DFT results

compound	symmetry	system	method	remark	result	measured
Sr-Mg-Fe compound SrMgFe2	#71	-	r2SCAN meta-GGA	-	ΔE_f 0.17 eV/atom	-
silver bismuth telluride AgBiTe2	#166	-	r²SCAN+rVV10	-	crystal density 8.18 g/cm³; cohesive energy E_c 2.87 eV/atom; electronic DOS g(E_F) 0.036 per eV per atom	AgBiTe2 (room-temperature phase, hexagonal): density 8.3 g/cm³ (298 K, not thermodynamically stable, X-ray)
Ni-Pd compound Ni8Pd	#139	-	r2SCAN meta-GGA	-	calculated energy gap 0.00 eV	-
indium silicide In2Si	#225	-	r2SCAN meta-GGA	-	crystal density 5.66 g/cm³; decomposition energy ΔE_d (compound minus competing phases) 246 meV per atom; cohesive energy E_c 2.91 eV/atom; electronic DOS g(E_F) 0.23 per eV per atom	-
Zn3BN3	#161	-	r2SCAN meta-GGA	-	V/N 11.1 Å³/atom	-
ScMoO4F	#15	(110) facet	r2SCAN meta-GGA	-	ionization potential 9.04 eV	-
indium ruthenium oxide In2RuO6	#60	-	r2SCAN meta-GGA	-	ΔE_f -1.36 eV/atom	-
Sc2CHF	#164	-	HSE06 hybrid DFT	-	calculated energy gap 0.90 eV	-
CuNi4O5	C2/m	(113) surface	r²SCAN+U	-	surface formation energy 1.16 J/m²	-
K4Ba4Ti3SnRu4O24	P-43m	-	r2SCAN meta-GGA	-	calculated energy gap 0.00 eV	-
PtP2	C2/c	-	r²SCAN+rVV10	-	calculated minimum direct band gap 0.37 eV	-
nickel copper carbide Ni2CuC2	#164	-	r2SCAN meta-GGA	the magnetic order is undecided	maximum magnetic moment on an individual atom 0.82 μB; saturation magnetization 0.33 T; absolute spin polarisation at the Fermi level 67 %; energy change from FM to the most stable non-FM ordering 0.0 meV per magnetic atom	-
aluminum boride Al2B	#187	-	r2SCAN meta-GGA	-	V/N 16.0 Å³/atom	-
Cr-Al compound Cr4Al	#166	-	r2SCAN meta-GGA	-	calculated minimum direct band gap 0.81 eV	-
chalcopyrite ZnGeAs2	I-42d	(110) surface	r2SCAN meta-GGA	-	ionization potential 5.18 eV	-
iron chromium oxide FeCrO3	#12	-	r²SCAN+U	-	maximum magnetic moment on an individual atom 3.70 μB; saturation magnetization 0.00 T; energy change from FM to the most stable non-FM ordering -152 meV per magnetic atom	-
zinc indium oxide Zn3In2O4	#166	-	r2SCAN meta-GGA	-	ΔE_f -1.42 eV/atom	-
YbFeO3	R3c	-	HSE06 hybrid DFT	-	mean AM spin splitting at the HSE06 level 0.041 eV	-
Be2SbO3F	#146	-	HSE06 hybrid DFT	-	calculated minimum direct band gap 6.00 eV	-
ZnGa2S4	P-1	-	r2SCAN meta-GGA	-	bulk modulus B_0 46 GPa	-
silver platinum sulfide AgPt2S3	#12	-	r2SCAN meta-GGA	-	magnetic moment per atom 0.00 μ_B/atom	-
IrSbTe4	#2	-	r²SCAN+rVV10	-	ΔE_f -0.16 eV/atom	-
Zn3CoTaN4	Pnma	-	r2SCAN meta-GGA	-	ΔE_f -0.34 eV/atom	-
Cs-Ag-Bi compound Cs2AgBi	#63	-	r2SCAN meta-GGA	-	ΔE_f -0.43 eV/atom	-